Task: estimate the PBE+D3(BJ) result for GaAl2InO6 in R3 (remark: doubtful: it includes the strain energy of another functional's geometry).
Answer: ΔH_mix relative to InAl3O6 (R3) and InGa3O6 (R3) -0.548 meV atom⁻¹